Calculated properties

Crystal	Space group	Theory	Result
Ni3Pt2Cu2	#12	r²SCAN	copper electric field gradient (Vzz) 1.56 ×10²¹ V/m²; asymmetry parameter of the electric field gradient at Cu 0.48; absolute value of the nuclear quadrupole coupling constant of copper 8.27 MHz; highest Cu NQR frequency 4.29 MHz
C2H6N2S	#2	r²SCAN+rVV10	me* (10° from c*) 1.6 m_e; conduction-band effective mass at 10° from [1−10] 3.6 m_e; conduction-band effective mass at 2° from [110] 14 m_e